Ge_Zn with added H near the a-HfO₂/a-InGaZn₄O₇ interface, 2.3 Å into the a-InGaZn₄O₇ from interface 1 | HSE06 (remark: one site in one model; not checked against measurements) | H binding energy relative to interstitial H 5.8 Å into a-InGaZn₄O₇, positive if bound, E_F at the VBM of a-InGaZn₄O₇ 0.65 eV | binding energy relative to interstitial H 5.8 Å into amorphous InGaZn₄O₇, bound positive, Fermi level at the amorphous InGaZn₄O₇ conduction band edge 0.65 eV